Calculated properties

Within PBEsol, a substitutional La impurity at the Sc site (La_Sc) (next to 6 C) in ScAl2CNO (No. 166) (on 1 of 6 sublattice sites) is found to have a substitutional energy of 3.30 eV.
Within r2SCAN, a neutral Cu-on-Al antisite (Cu_Al) (next to 3 Cu) in Y3CuAl3 (No. 2) (28-atom host supercell) is found to have a mean outward relaxation of the nearest neighbours around the defect of 0.026 Å and a maximum host-atom displacement of 0.168 Å.
The (110) surface of MgNi2Al (Fm-3m) (10.3 Å film) was studied in mBEEF, where its density of electronic states g(E) within roughly 0.2 eV on either side of the Fermi level equals 0.538 states/eV per atom.
a Rh4Al(110) slab (No. 87) (t_film = 12.6 Å) was studied in HSE06, where its density of electronic states g(E) within roughly 0.2 eV on either side of the Fermi level equals 0.569 states/eV per atom.
Within r2SCAN, a neutral Ru-on-Ta antisite (next to 6 Ru and 8 Ta) in Ta2Ru (Cmcm) (36-atom cell, Ru-rich) is found to have a formation energy of 0.21 eV.
Hf substituting for Ta in Y3TaO7 (Cmcm) (1 in 4) was studied in LDA (remark: doubtful: it includes the strain energy of another functional's geometry), where its substitutional energy equals 0.64 eV.
The (100) surface of Y2IrNiAl (Imm2) (8.3 Å film) was studied in PBEsol, where its work function φ equals 3.56 eV.
Within LDA, a substitutional Bi impurity at the Cd site (Bi_Cd) (site 5 of 6) in MgCd6Se3Te4 (No. 160) (on 1 of 18 sublattice sites) (remark: doubtful: it includes the strain energy of another functional's geometry) is found to have a substitutional energy of 1.66 eV.
Within LDA, Au6Sn3Bi (No. 36) is found to have a density of electronic states g(E) within roughly 0.4 eV on either side of the Fermi level of 0.344 states/eV per atom.
A substitutional Pt impurity at the Sn site (Pt_Sn) in MnCo2Sn (No. 225) (on 1 of 8 sublattice sites) was studied in PBEsol+DMFT, where its max. long-lived d moment (PM state) equals 3.584 μB and its largest instantaneous d-electron local moment equals 3.731 μB.
a KLiMnCl6(11-20) slab (No. 149) (t_film = 6.2 Å) was studied in PBEsol, where its highest spin moment of any atom equals 2.911 μB.
Within vdW-DF3-opt1, VSe2H (No. 160) is found to have a heat of formation of -0.61 eV per atom.
A substitutional Zr impurity at the Sn site (Zr_Sn) in fluorite-type PtSn2 (on 1 of 16 sublattice sites) was studied in rMS-RPBEl (remark: doubtful: it includes the strain energy of another functional's geometry), where its substitutional energy equals -1.28 eV.
Within HSE06, a substitutional Al impurity at the Nb site (Al_Nb) (5-fold site) in γ-Nb4N3 (No. 139) (on 1 of 20 sublattice sites) is found to have a density of electronic states g(E) within roughly 0.4 eV on either side of the Fermi level of 0.301 states/eV per atom.
Within PBEsol, a substitutional P impurity at the Te site (P_Te) in Sc4CuTe (No. 11) (25% P doping) is found to have a density of electronic states g(E) within roughly 0.4 eV on either side of the Fermi level of 1.105 states/eV per atom.
A substitutional Ti impurity at the W site (Ti_W) in W2RhCo (No. 139) (on 1 of 16 sublattice sites) was studied in PBEsol, where its density of electronic states g(E) within roughly 0.4 eV on either side of the Fermi level equals 0.659 states/eV per atom.
Within optB88-vdW, a film with its surfaces parallel to the (100) planes of NiSiSe (~8 Å thick, outermost Se replaced by S) is found to have an ionization energy of 4.76 eV.
Cr2Ga (No. 139) was studied in LDA, where its density of electronic states g(E) within roughly 0.4 eV on either side of the Fermi level equals 0.792 states/eV per atom.
Within MS-PBEl, a CaMgGe(100) slab (No. 62) (t_film = 7.4 Å) is found to have an EA of 1.82 eV.
A neutral C vacancy defect (v_C) (site 8 of 8) in Ta3Si5C8 (No. 6) (32-atom host supercell) was studied in PBEsol, where its density of electronic states g(E) within roughly 0.4 eV on either side of the Fermi level equals 0.363 states/eV per atom.
Mg substituting for Ti (12-fold site) in Ti5Se4 (I4/m) (1 in 15) was studied in r2SCAN, where its density of electronic states g(E) within roughly 0.4 eV on either side of the Fermi level equals 0.695 states/eV per atom.
a Sc6NiZn5(010) slab (No. 65) (t_film = 13.9 Å) was studied in r2SCAN+rVV10, where its work function φ equals 3.91 eV.
Within MGGAC, Sc15SnO24 (No. 5) is found to have a highest spin moment of any atom of 0.409 μB.
Within TM, ZrCoNiSn (No. 216) is found to have a density of electronic states g(E) within roughly 0.2 eV on either side of the Fermi level of 0.983 states/eV per atom and a mean magnitude of the group velocity on the Fermi surface of 2.270 10⁵ m/s.
an AgZn4(001) slab (No. 139) (t_film = 9.6 Å) was studied in vdW-DF (remark: doubtful: it includes the strain energy of another functional's geometry), where its surface energy σ equals 1.43 J m-2.
Within PBEsol, a substitutional Ru impurity at the Si site (Ru_Si) in TaSi2 (tantalum disilicide) (No. 153) (on 1 of 18 sublattice sites) is found to have a density of electronic states g(E) within roughly 0.4 eV on either side of the Fermi level of 0.381 states/eV per atom.
Within N12, a TaVMoC2(11-20) slab (No. 160) (t_film = 6.0 Å) is found to have a density of electronic states g(E) within roughly 0.2 eV on either side of the Fermi level of 0.762 states/eV per atom.
Within LDA, a Cu2SiS3(100) slab (No. 36) (t_film = 10.8 Å) (remark: doubtful: it includes the strain energy of another functional's geometry) is found to have a surface energy σ of 0.35 J m-2.
Within PET-OMAD-S (machine-learned potential), Nb5Ru6Pd (Immm) is found to have a heat of formation of -0.23 eV per atom.
Within r2SCAN, Cr substituting for W in WV2O6 (P42/mnm) (1 in 4) is found to have a substitutional energy of -0.23 eV.
Cu3NiV4O14 (No. 1) was studied in r2SCAN, where its theoretical density equals 3.870 g/cm3, its mean distance to the closest neighbouring atom equals 1.735 Å, its a-axis length equals 5.506 Å, its unit-cell parameter b equals 5.556 Å, its c equals 10.12 Å and its mean separation ⟨d⟩ between copper and its 4 closest neighbors equals 1.934 Å.
Li substituting for Cu (site 2 of 2) in Cu3V2O8 (P21/c) (1 in 6) was studied in PBEsol+DMFT (remark: not the ground state), where its max. long-lived d moment (PM state) equals 0.934 μB and its largest instantaneous d-electron local moment equals 1.009 μB.